{"formula": "TiCo7", "sg": "P-6m2, no. 187", "xc": "PBEsol", "remark": "doubtful", "bulk modulus [GPa]": 229}